Calculated properties

cadmium dibromide (CdBr2), Tl substituting for Cd (Tl_{Cd}) in a sheet, substituted fraction x = 1/12; HSE12s; VBM depth below vacuum: 6.73 eV
tetragonal BaZnTiSe4 in P4/nbm, (101) face, thickness t = 9.6 Å; HSE06 hybrid DFT; VBM depth below vacuum: 5.71 eV
Mg2CdHgSe4 in Cm, (010) surface, 6.4 Å film; HSE06 hybrid DFT; VBM depth below vacuum: 6.31 eV
rhombohedral ordered Ga0.5Al0.5As0.5Sb0.5 in R3m, (11-20) face, thickness t = 8.4 Å; r2SCAN+D4; VBM depth below vacuum: 5.12 eV
H2P2ZrO6, two-dimensional crystal; r2SCAN meta-GGA; VBM depth below vacuum: 6.92 eV
trigonal barium hydride nitride (Ba2NH) in P-3m1, (11-20) face, thickness t = 9.6 Å; HSE06 hybrid DFT; VBM depth below vacuum: 2.19 eV
monoclinic ordered Ga0.5Al0.5P0.5Sb0.5 in Cm, (010) face, thickness t = 8.2 Å; r2SCAN meta-GGA; VBM depth below vacuum: 5.10 eV
orthorhombic YWN3 in Cmcm, (001) face, thickness t = 12.0 Å; DFT (PBEsol); VBM depth below vacuum: 6.48 eV
CsVS3, (100)-oriented slab, approximately 10 Å thick, indexed in the unit cell of the ordered structure; r2SCAN meta-GGA (remark: doubtful); VBM depth below vacuum: 4.16 eV
hexagonal YPdAs in P6_3mc, (11-20) face, thickness t = 8.6 Å; HSE06 hybrid DFT (remark: doubtful: this k-mesh is coarse for a metal); VBM depth below vacuum: 4.04 eV
orthorhombic CuPdBiSe3 in P2_12_12_1, (010) face, thickness t = 7.9 Å; DFT (PBEsol); VBM depth below vacuum: 5.18 eV
tetragonal Cs2PdHgCl6 in I4/mmm, (100) face, thickness t = 7.4 Å; HSE03; VBM depth below vacuum: 6.85 eV